When In6AsSb5 in P3m1 is calculated with PET-OMAD-S (machine-learned potential), the shear modulus (Hill average) is 20.61 GPa, the Young's modulus (Hill average) is 53.32 GPa, the elastic constant C11 is 72.57 GPa, the elastic constant C12 is 26.83 GPa, the elastic constant C13 is 26.28 GPa and the elastic constant C33 is 84.06 GPa.
When GaB4As5 in Cm is calculated with PET-MAD-S 1.6 (machine-learned potential), the shear modulus (Hill average) is 95.78 GPa, the Young's modulus (Hill average) is 224.9 GPa, the Poisson's ratio (Hill average) is 0.174, the Vickers hardness (empirical estimate) is 14.46 GPa, the longitudinal speed of sound in a polycrystal is 6.753 km/s and the transverse speed of sound in a polycrystal is 4.243 km/s.
We ran PET-MAD-S 1.6 (machine-learned potential) on La3Y3Bi3Te2Se in Cm and found that its shear modulus (Hill average) is 26.51 GPa, its Young's modulus (Hill average) is 67.99 GPa, its highest zone-centre vibration of the computed cell is 145.8 cm⁻¹, its energy of mixing from LaYBiTe and LaYBiSe in the R3m structure is 5.217 meV/atom, its Poisson's ratio (Hill average) is 0.282 and its longitudinal speed of sound in a polycrystal is 3.502 km/s.
When TiSiC2 in P6_3mc is calculated with PET-OMat-S (machine-learned potential), the shear modulus (Hill average) is 79.71 GPa, the Young's modulus (Hill average) is 208.3 GPa, the elastic constant C11 is 327.9 GPa, the elastic constant C12 is 107.3 GPa, the elastic constant C13 is 121.5 GPa and the elastic constant C33 is 264.2 GPa.
We ran PET-OMat-S (machine-learned potential) on CoNi3Al8 in Pm-3m and found that its shear modulus (Hill average) is 39.60 GPa, its Young's modulus (Hill average) is 105.8 GPa, its highest zone-centre vibration of the computed cell is 327.1 cm⁻¹, its energy of mixing from CoAl2 and NiAl2 in the Fm-3m structure is -0.317 meV/atom, its Poisson's ratio (Hill average) is 0.336 and its longitudinal speed of sound in a polycrystal is 6.246 km/s.
We ran Stillinger-Weber (force field) on HgZn3S2Te2 in R3m and found that its shear modulus (Hill average) is 27.19 GPa, its Young's modulus (Hill average) is 73.90 GPa, its elastic constant C11 is 144.1 GPa, its elastic constant C12 is 77.02 GPa, its elastic constant C13 is 61.62 GPa and its elastic constant C33 is 109.7 GPa.
We ran PET-OMat-S (machine-learned potential) on CaAgIn in I4/mmm and found that its shear modulus (Hill average) is 19.33 GPa, its Young's modulus (Hill average) is 50.16 GPa, its elastic constant C11 is 72.59 GPa, its elastic constant C12 is 23.16 GPa, its elastic constant C13 is 26.68 GPa and its elastic constant C33 is 73.12 GPa.
We ran SOGGA on Ba2ScAsO6 in Fm-3m and found that its shear modulus (Hill average) is 105.9 GPa, its Young's modulus (Hill average) is 261.1 GPa, its elastic constant C11 is 288.1 GPa, its elastic constant C12 is 100.4 GPa and its elastic constant C44 is 114.8 GPa.
When Ba2LaTaSe6 in R-3 is calculated with MACE-MPA-0+D3(BJ) (machine-learned potential), the shear modulus (Hill average) is 9.87 GPa, the Young's modulus (Hill average) is 27.95 GPa, the elastic constant C11 is 88.56 GPa, the elastic constant C12 is 56.19 GPa, the elastic constant C13 is 40.81 GPa and the elastic constant C33 is 61.88 GPa.
When Ca3IrC4 in C2/m is calculated with MACE-MPA-0 (machine-learned potential), the shear modulus (Hill average) is 26.27 GPa, the Young's modulus (Hill average) is 70.79 GPa, the Poisson's ratio (Hill average) is 0.347, the longitudinal speed of sound in a polycrystal is 4.993 km/s, the transverse speed of sound in a polycrystal is 2.416 km/s and the elastic Debye temperature is 316.7 K.
When Ti3Ir2Pt in P4/mmm is calculated with PET-OMAD-S (machine-learned potential), the shear modulus (Hill average) is 76.78 GPa, the Young's modulus (Hill average) is 205.9 GPa, the elastic constant C11 is 338.7 GPa, the elastic constant C12 is 131.6 GPa, the elastic constant C13 is 166.9 GPa and the elastic constant C33 is 330.8 GPa.
When ordered HgSe0.2Te0.8 in R3m is calculated with PET-OMat-S (machine-learned potential), the shear modulus (Hill average) is 14.02 GPa, the Young's modulus (Hill average) is 36.78 GPa, the elastic constant C11 is 54.75 GPa, the elastic constant C12 is 21.54 GPa, the elastic constant C13 is 19.93 GPa and the elastic constant C33 is 60.65 GPa.
When KAlC2O6 in R-3 is calculated with SevenNet-0 (machine-learned potential), the shear modulus (Hill average) is 32.45 GPa, the Young's modulus (Hill average) is 81.98 GPa, the elastic constant C11 is 172.4 GPa, the elastic constant C12 is 29.60 GPa, the elastic constant C13 is 33.72 GPa and the elastic constant C33 is 54.19 GPa.
When CuAgZnSiSTe3 in P1 is calculated with PET-MAD-S 1.6 (machine-learned potential), the shear modulus (Hill average) is 21.82 GPa, the Young's modulus (Hill average) is 57.87 GPa, the highest zone-centre vibration of the computed cell is 417.3 cm⁻¹, the energy of mixing from Cu2ZnSiSTe3 and Ag2ZnSiSTe3 in the Cm structure is 5.563 meV/atom, the Poisson's ratio (Hill average) is 0.326 and the longitudinal speed of sound in a polycrystal is 3.930 km/s.
We ran PET-OMAD-S (machine-learned potential) on Ir3Ga in I4/mcm and found that its shear modulus (Hill average) is 117.8 GPa, its Young's modulus (Hill average) is 311.0 GPa, its elastic constant C11 is 477.2 GPa, its elastic constant C12 is 175.6 GPa, its elastic constant C13 is 206.9 GPa and its elastic constant C33 is 458.4 GPa.
When RbLi2Sb in R-3m is calculated with PET-MAD-S 1.6 (machine-learned potential), the shear modulus (Hill average) is 12.57 GPa, the Young's modulus (Hill average) is 30.15 GPa, the elastic constant C11 is 61.77 GPa, the elastic constant C12 is 7.15 GPa, the elastic constant C13 is 1.06 GPa and the elastic constant C33 is 24.77 GPa.
When NbNi in P4/mmm is calculated with PET-OMat-S (machine-learned potential), the shear modulus (Hill average) is 52.33 GPa, the Young's modulus (Hill average) is 143.0 GPa, the elastic constant C11 is 310.9 GPa, the elastic constant C12 is 103.9 GPa, the elastic constant C13 is 124.3 GPa and the elastic constant C33 is 277.4 GPa. In experiments on NbNi (amorphous), the Young's modulus is 132 GPa (298 K).
When BaCa3Pd in Pm-3m is calculated with PET-OMat-S (machine-learned potential), the shear modulus (Hill average) is 12.18 GPa, the Young's modulus (Hill average) is 31.05 GPa, the elastic constant C11 is 46.61 GPa, the elastic constant C12 is 11.08 GPa, the elastic constant C44 is 9.43 GPa and the Poisson's ratio (Hill average) is 0.274.
When Zr3RhIn3Ge2 in P-62m is calculated with PET-MAD-S 1.6 (machine-learned potential) (remark: doubtful: the cell is unstable against strain in DFT), the shear modulus (Hill average) is 36.32 GPa, the Young's modulus (Hill average) is 98.32 GPa, the elastic constant C11 is 143.6 GPa, the elastic constant C12 is 95.65 GPa, the elastic constant C13 is 91.91 GPa and the elastic constant C33 is 161.3 GPa.
We ran PET-OMat-S (machine-learned potential) on Mg6PtGa2 in P-62m and found that its shear modulus (Hill average) is 29.05 GPa, its Young's modulus (Hill average) is 73.82 GPa, its elastic constant C11 is 108.6 GPa, its elastic constant C12 is 39.97 GPa, its elastic constant C13 is 32.28 GPa and its elastic constant C33 is 70.05 GPa.
We ran HSE06 on CaRh3InGe in P-6m2 and found that its shear modulus (Hill average) is 54.87 GPa, its Young's modulus (Hill average) is 143.8 GPa, its elastic constant C11 is 159.2 GPa, its elastic constant C12 is 83.00 GPa, its elastic constant C13 is 105.5 GPa and its elastic constant C33 is 286.6 GPa.
We ran PET-OMat-S (machine-learned potential) on YScPt in P4/nmm (remark: doubtful: the cell is unstable against strain in DFT) and found that its shear modulus (Hill average) is 10.71 GPa, its Young's modulus (Hill average) is 30.78 GPa, its elastic constant C11 is 84.63 GPa, its elastic constant C12 is 77.33 GPa, its elastic constant C13 is 68.74 GPa and its elastic constant C33 is 146.6 GPa.
When AgYAl4 in Immm is calculated with SevenNet-l3i5 (machine-learned potential) (remark: doubtful: it relaxed to a cell whose proportions differ from the given one's by over 8%), the shear modulus (Hill average) is 24.24 GPa, the Young's modulus (Hill average) is 65.03 GPa, the Poisson's ratio (Hill average) is 0.341, the longitudinal speed of sound in a polycrystal is 4.883 km/s, the transverse speed of sound in a polycrystal is 2.396 km/s and the elastic Debye temperature is 295.3 K.
When Ag2CuAl3 in Cmmm is calculated with PET-OMat-S (machine-learned potential), the shear modulus (Hill average) is 14.48 GPa, the Young's modulus (Hill average) is 41.23 GPa, the Poisson's ratio (Hill average) is 0.424, the longitudinal speed of sound in a polycrystal is 4.163 km/s, the transverse speed of sound in a polycrystal is 1.512 km/s and the elastic Debye temperature is 204.0 K.
When AgReO4 in I-4 is calculated with PBEsol, the shear modulus (Hill average) is 0.95 GPa, the Young's modulus (Hill average) is 2.57 GPa, the elastic constant C11 is 4.78 GPa, the elastic constant C12 is 0.60 GPa and the elastic constant C13 is 3.06 GPa.
When HfPtSi in Pnma is calculated with PET-OMAD-S (machine-learned potential), the shear modulus (Hill average) is 93.21 GPa, the Young's modulus (Hill average) is 239.8 GPa, the Poisson's ratio (Hill average) is 0.287, the longitudinal speed of sound in a polycrystal is 4.704 km/s, the transverse speed of sound in a polycrystal is 2.572 km/s and the elastic Debye temperature is 340.4 K.
We ran PET-OMAD-S (machine-learned potential) on SnGeSSe in R3m and found that its shear modulus (Hill average) is 25.63 GPa, its Young's modulus (Hill average) is 64.78 GPa, its elastic constant C11 is 90.60 GPa, its elastic constant C12 is 26.34 GPa, its elastic constant C13 is 33.46 GPa and its elastic constant C33 is 53.46 GPa.
When Mg3Zn2Sn in P4/mmm is calculated with PET-MAD-S 1.6 (machine-learned potential), the shear modulus (Hill average) is 15.48 GPa, the Young's modulus (Hill average) is 41.90 GPa, the elastic constant C11 is 66.05 GPa, the elastic constant C12 is 33.53 GPa, the elastic constant C13 is 42.48 GPa and the elastic constant C33 is 59.03 GPa.
When BaLaCu4 in P6/mmm is calculated with PBEsol, the shear modulus (Hill average) is 16.84 GPa, the Young's modulus (Hill average) is 45.93 GPa, the elastic constant C11 is 85.50 GPa, the elastic constant C12 is 53.25 GPa, the elastic constant C13 is 43.36 GPa and the elastic constant C33 is 64.64 GPa.
We ran MACE-MPA-0 (machine-learned potential) on GaAl3N2P2 in Pm and found that its shear modulus (Hill average) is 50.94 GPa, its Young's modulus (Hill average) is 132.7 GPa, its Poisson's ratio (Hill average) is 0.302, its Vickers hardness (empirical estimate) is 7.693 GPa, its longitudinal speed of sound in a polycrystal is 7.368 km/s and its transverse speed of sound in a polycrystal is 3.921 km/s.
When Zr2SnN in R-3m is calculated with PET-MAD-S 1.6 (machine-learned potential), the shear modulus (Hill average) is 52.95 GPa, the Young's modulus (Hill average) is 139.5 GPa, the elastic constant C11 is 187.0 GPa, the elastic constant C12 is 89.27 GPa, the elastic constant C13 is 92.84 GPa and the elastic constant C33 is 227.6 GPa.
When MgCdO2 in I-42d is calculated with PET-OMAD-S (machine-learned potential), the shear modulus (Hill average) is 30.65 GPa, the Young's modulus (Hill average) is 84.15 GPa, the elastic constant C11 is 134.2 GPa, the elastic constant C12 is 102.6 GPa, the elastic constant C13 is 98.55 GPa and the elastic constant C33 is 127.0 GPa.